α-Sb5O7I (using the r2SCAN-rVV10 relaxed structure) was studied in r2SCAN+rVV10 with independent particles and HSE06's gap, where absorption reaches 1 per μm, where its theoretical optical gap E_opt equals 3.73 eV. In experiments on it, the optical gap is 3.3 eV (2MC, single crystal, 298 K, optical absorption edge).